Calculated properties

With PBEsol ΔSCF on r2SCAN+rVV10 geometries, we obtain for an O atom (in CO; bonded to C) of the adsorbed product of the step CoCp(CO)2 → Co(C5H5)(CO)* + CO* on bare Cu(111) surface (coverage 1.14 per nm²) (remark: its lab check passed, but had no case like this; not fully relaxed in its magnetic state; the product may have lower forms) a core-level O 1s binding energy (from the Fermi level, calibrated to one measured line) of 531.48 eV.

Calculations on Mn on C's site in V2AlC in P63/mmc with RPBE on r2SCAN geometries (remark: not checked against measurements) yield a solution energy (against bulk Mn and diamond) of 4.71 eV.

With DFT-HSE06, we obtain for the point defect Ar_{i} in inverse spinel dizinc stannate in P4122, #91 (remark: the guest may have taken a host atom's site; this charge state isn't settled) a distance from the Ar atom to its nearest neighbour, Zn (charge +3) of 2.58 Å.

Calculations on Ga_i near the a-HfO2/a-In3GaZn2O8 interface (0.0 Å into the amorphous In3GaZn2O8 from interface 2, bonded to 4 O at charge +3, bonded to 1 Ga + 3 O at charge +1) with DFT-HSE06 (remark: one site in one model; one charge is only metastable; includes a wider rearrangement of the stack; not converged with the cell's size; this method missed its lab check) yield a transition level above valence band of amorphous In3GaZn2O8 (+3/+2) of 4.08 eV, a transition level below conduction band of amorphous In3GaZn2O8 (+3/+2) of -1.82 eV, a transition level above valence band of amorphous HfO2 (+3/+2) of 4.04 eV and a transition level below conduction band of amorphous HfO2 (+3/+2) of 1.51 eV.